According to r2SCAN+SOC, CaCuLaZn [P3m1] (remark: doubtful) has a mean Fermi speed of 2.467 10⁵ m/s.
According to SG4, ordered AgIn0.5Ga0.5 [P4/mmm] (remark: doubtful) has a mean Fermi speed of 11.03 10⁵ m/s.
According to DFT (LDA), CoIr3 [Pm-3m] (remark: doubtful) has a mean Fermi speed of 3.845 10⁵ m/s.
According to DFT (r2SCAN), L12 LaSn3 [Pm-3m] has a mean Fermi speed of 6.541 10⁵ m/s, a direction-averaged ωp of 7.190 eV and a ρ0λ averaged over transport directions of 9.549 10⁻¹⁶ Ω m².
According to DFT (r2SCAN), AlRuW2 [Cmmm] (remark: doubtful) has a mean Fermi speed of 3.900 10⁵ m/s.
According to DFT (LDA), AgRuZn2 [P4/mmm] (cell parameters taken from RuCuZn2) (remark: doubtful) has a mean Fermi speed of 5.644 10⁵ m/s.
According to DFT (PBEsol), BaZn3 [P4/mmm] (remark: doubtful) has a mean Fermi speed of 5.081 10⁵ m/s.
According to hybrid DFT (HSE06), AlNi2Ta [P4/mmm] (remark: doubtful) has a mean Fermi speed of 5.722 10⁵ m/s.
According to MS2, TaPd2 [Immm] (+2.4% biaxial strain in the (001) plane) has a mean Fermi speed of 4.904 10⁵ m/s.
At the DFT (r2SCAN) level, BaSr2Zn [P4mm] (remark: doubtful) shows a mean Fermi speed of 2.943 10⁵ m/s.
At the rVV10 level, TlAs [P4/nmm] shows a mean Fermi speed of 5.677 10⁵ m/s.
According to LDA (VWN), In2AgZn [Pm] (remark: doubtful) has a mean Fermi speed of 11.11 10⁵ m/s.
At the vdW-DF level, InSn2Y [P4/mmm] (remark: doubtful) shows a mean Fermi speed of 6.790 10⁵ m/s.
According to DFT (r2SCAN), MoNb2Zn [P4/mmm] (-2.25% uniaxial strain parallel to [110]) (remark: doubtful) has a mean Fermi speed of 4.295 10⁵ m/s.
At the DFT (PBEsol) level, Lu2RhNi [P4/mmm] shows a mean Fermi speed of 5.473 10⁵ m/s, a Voigt–Reuss–Hill shear modulus of 48.74 GPa, a Hill-averaged Young's modulus of 128.7 GPa, an elastic tensor component C11 of 181.7 GPa, an elastic tensor component C12 of 84.19 GPa and an elastic tensor component C13 of 91.16 GPa.
At the r2SCAN+SOC level, Ag3Cu [Pm-3m] (remark: doubtful) shows a mean Fermi speed of 10.37 10⁵ m/s.
At the WC level, ZrAu2Ga [Fm-3m] (remark: doubtful) shows a mean Fermi speed of 7.277 10⁵ m/s.
At the WC level, LaRu [P63/mmc] shows a mean Fermi speed of 5.731 10⁵ m/s.
At the optB88-vdW level, Al2InZr [P4/mmm] (remark: doubtful) shows a mean Fermi speed of 6.131 10⁵ m/s.
According to DFT (r2SCAN), IrMgSc2 [P4/mmm] (remark: doubtful) has a mean Fermi speed of 4.125 10⁵ m/s.
According to WC+SOC, AuTiZr2 [P4/mmm] (cell parameters taken from Zr2TiCu) (remark: doubtful) has a mean Fermi speed of 2.667 10⁵ m/s.
At the DFT (LDA) level, LuSi [Cmcm] (remark: doubtful) shows a mean Fermi speed of 4.886 10⁵ m/s.
According to LAK, β-ZrSi [Cmcm] (+3% biaxial strain in the (010) plane, other dimensions held) (remark: doubtful) has a mean Fermi speed of 4.213 10⁵ m/s.
According to hybrid DFT (HSE06), CoLa2Sn [R3m] has a mean Fermi speed of 2.343 10⁵ m/s.